DFT results

RPBE gives diffusion of the interstitial H along the Σ5 (310)[001] symmetric tilt grain boundary in rock-salt TiN (remark: not checked against measurements) an excess migration barrier over bulk for the easiest direction of 0.81 eV and a migration barrier in the easiest direction minus the bulk's, plus the segregation energy of -1.51 eV. GGA-PBEsol gives diffusion of the O vacancy along the Σ3 (112)[1-10] symmetric tilt grain boundary in rock-salt MgO (charge state 0) (remark: the same calculation in r2SCAN missed its lab check; not relaxed in its magnetic state) an excess migration barrier over bulk for the easiest direction of -1.85 eV and a migration barrier in the easiest direction minus the bulk's, plus the segregation energy of -2.63 eV. GGA-PBEsol gives substitutional S–V_Ru pair diffusion along the Σ3 (111)[1-10] symmetric tilt grain boundary in CsCl-type RuAl (remark: not checked against measurements; the defect's lowest form includes an antisite, and might come apart; a path might leave an antisite behind) an excess migration barrier over bulk for the easiest direction of 0.24 eV and a migration barrier in the easiest direction minus the bulk's, plus the segregation energy of -1.14 eV. GGA-PBEsol gives diffusion of the interstitial F along the coherent interface of C54 TiSi2(001) with O-terminated α-quartz SiO2(0001) (supercell of 1:1 surface unit cells, 0.1° in-plane rotation, -2.9% and -3.4% strain applied to SiO₂, indexed with a < b < c) (remark: the same calculation in r2SCAN missed its lab check; an idealized interface; some host atoms leave their sites in the lowest form) an excess migration barrier over bulk for the easiest direction of 1.33 eV and a migration barrier in the easiest direction minus the bulk's, plus the segregation energy of -2.40 eV. RPBE gives diffusion of the Al self-interstitial along the coincidence interface of RuAl(110) with N-terminated TiN(111) (coincidence-site match of 13:21 surface cells, θ = 11.3°, TiN strain 1.7%, -1.2%) (remark: the same calculation in r2SCAN missed its lab check; an idealized interface; the defect's lowest form includes an antisite, and might come apart; a path might leave an antisite behind) an excess migration barrier over bulk for the easiest direction of 1.31 eV and a migration barrier in the easiest direction minus the bulk's, plus the segregation energy of -1.36 eV. r²SCAN gives diffusion of the W vacancy along the (211) twin boundary in C11b WSi2 (remark: not checked against measurements; may depend on the cell's width) an excess migration barrier over bulk for the easiest direction of -2.55 eV and a migration barrier in the easiest direction minus the bulk's, plus the segregation energy of -3.03 eV.